Ni2InSn3 in P42/mcm, No. 132 was studied in PBEsol, where its density of states within about 0.4 eV of the Fermi level equals 0.365 states/eV per atom, its highest zone-centre vibration of the computed cell equals 196.2 cm⁻¹ and its energy relative to the Pn-3m order equals 5.027 meV/atom.

Within r2SCAN, Nb3Ru5Ni4 in Pmmm, No. 47 (-1% biaxial strain parallel to (100)) is found to have a density of states within about 0.4 eV of the Fermi level of 0.770 states/eV per atom, an energy relative to the unstrained cell of 3.221 meV/atom and a mean in-plane stress, positive in tension of -3.967 GPa.

Zr4Ti4CuAg3 in Cm, No. 8 (-1.5% biaxial strain parallel to (010)) was studied in r2SCAN, where its density of states within about 0.4 eV of the Fermi level equals 0.751 states/eV per atom, its energy relative to the unstrained cell equals 4.337 meV/atom and its mean in-plane stress, positive in tension equals -2.419 GPa.

Within LDA, SrCd6ZnAg3 in Amm2, No. 38 is found to have a density of states within about 0.4 eV of the Fermi level of 0.400 states/eV per atom.

Within r2SCAN, CdScPdNi in P4/nmm, No. 129 is found to have a density of states within about 0.4 eV of the Fermi level of 0.432 states/eV per atom and an energy relative to the F-43m order of 12.30 meV/atom.

Within AM05, Ti3TaC3 in Cmcm, No. 63 (+1.6% biaxial strain parallel to (010)) is found to have a density of states within about 0.4 eV of the Fermi level of 0.387 states/eV per atom.

Within r2SCAN, Ga6AlAsSb6 in R3m (at 2 GPa) is found to have a density of states within about 0.4 eV of the Fermi level of 0.042 states/eV per atom.

Within PBEsol, ZnMoN2 in P-3m1 is found to have a density of states within about 0.4 eV of the Fermi level of 0.340 states/eV per atom and an energy relative to the P63/mmc order of 299.0 meV/atom.

Within HSE06, Ba3Fe2GeO9 in P-3m1, No. 164 (remark: doubtful) is found to have a density of states within about 0.4 eV of the Fermi level of 0.141 states/eV per atom.

Ti4CO2N in P4/mmm was studied in r2SCAN, where its density of states within about 0.4 eV of the Fermi level equals 0.500 states/eV per atom.

Within PBEsol, CrCu3 in I4/mmm, No. 139 (constrained to the CrAu3 lattice) is found to have a density of states within about 0.4 eV of the Fermi level of 0.420 states/eV per atom, a largest spin moment on one atom of 3.595 μB, a magnetocrystalline anisotropy (positive for an easy axis) of -0.015 meV/atom, a magnetocrystalline anisotropy per volume (positive for an easy axis) of -0.143 MJ/m³ and an orbital moment of the most magnetic element of -0.020 μB.

PdAu2In6 in C2/c, No. 15 was studied in PBEsol, where its density of states within about 0.4 eV of the Fermi level equals 0.343 states/eV per atom and its energy relative to the Immm order equals -0.154 meV/atom.

Within r2SCAN, Mo4Au3O12 in Im-3, No. 204 (+1% biaxial strain parallel to (001)) is found to have a density of states within about 0.4 eV of the Fermi level of 0.289 states/eV per atom, an energy relative to the unstrained cell of 3.109 meV/atom and a mean in-plane stress, positive in tension of 4.425 GPa.

TiNb3S4Se4 in P3m1, No. 156 (at 6 GPa) was studied in vdW-DF-cx, where its density of states within about 0.4 eV of the Fermi level equals 0.609 states/eV per atom and its largest spin moment on one atom equals 0.002 μB.

Pt6Cu8SnPb in P-1, No. 2 (-1.5% biaxial strain parallel to (001)) was studied in r2SCAN, where its density of states within about 0.4 eV of the Fermi level equals 0.316 states/eV per atom, its energy relative to the unstrained cell equals 4.570 meV/atom and its mean in-plane stress, positive in tension equals -3.467 GPa.

Hf6Zn4InPb in I4/mmm, No. 139 was studied in r2SCAN, where its density of states within about 0.4 eV of the Fermi level equals 0.682 states/eV per atom.